Computed values

| crystal | space group | case | functional | remark | surface energy [J/m2] |
|---|---|---|---|---|---|
| (010)-oriented orthorhombic Al3FeMnSi surface | #38 | - | r²SCAN | - | 1.58 |
| (110)-oriented tetragonal AlF4 surface | #141 | - | r²SCAN | may be polar | 0.97 |
| (321)-oriented cubic Zn3Pt12Ca surface | #229 | - | r²SCAN | - | 1.74 |
| NbNiB | Cmcm | (010) surface, no spin | r²SCAN | - | 2.96 |
| In2Bi | P63/mmc | (21-30) surface | r²SCAN+rVV10 | perhaps lowered by a distortion | 0.48 |
| (0001)-oriented hexagonal GdCsO2 surface | #194 | - | r²SCAN+rVV10 | may be polar | 1.78 |
| (332)-oriented orthorhombic Mg10Sb2Te7 surface | #44 | - | r²SCAN+rVV10 | - | 0.51 |
| (311)-oriented cubic Co4ZrMg surface | #216 | - | r²SCAN | - | 2.14 |
| (0001)-oriented trigonal Ca3Si2Te6 surface | #163 | - | r²SCAN | may be polar | 0.65 |
| (11-21)-oriented hexagonal Ir3Ni2La surface | #191 | no spin | GGA-PBEsol | - | 2.26 |
| Cu15TaNb4S20 | P-42m | (201) surface | r²SCAN | perhaps lowered by a distortion | 0.67 |
| Ba8Zn4TaW3O24 | Pm-3m | (111) surface | r²SCAN | - | 0.99 |
| (001)-oriented alphaII-vanadyl phosphate surface | - | - | r²SCAN | - | 0.13 |
| (2-1-12)-oriented trigonal WTaHf3Si3N surface | #162 | - | GGA-PBEsol | - | 2.39 |
| (100)-oriented cubic technetium mononitride surface | #221 | - | r²SCAN | - | 1.65 |
| (21-31)-oriented rhombohedral Sc6PtLiI12 surface | #148 | - | r²SCAN+rVV10 | may be polar | 0.27 |
| HfSb2 | I4/mcm | (101) surface | r²SCAN+rVV10 | - | 1.25 |
| (0001)-oriented trigonal Zr30BeIn4CBi18 surface | #162 | - | r²SCAN | - | 1.04 |
| (10-13)-oriented trigonal Pt8Ba2K surface | #156 | - | r²SCAN | - | 1.06 |
| (110)-oriented cubic Ir3Bi3O11 surface | #201 | - | r²SCAN | - | 1.25 |
| (0001)-oriented hexagonal Y2Nd3Ge3 surface | #193 | - | r²SCAN | - | 1.03 |
| (11-2)-oriented monoclinic Ga6Y17GdO36 surface | #8 | - | r²SCAN | - | 1.21 |
| (320)-oriented orthorhombic ZnMgSe2 surface | #33 | - | r²SCAN+rVV10 | - | 0.55 |
| BaCaSiO4 | Pnma | (121) surface | r²SCAN | perhaps lowered by a distortion | 1.02 |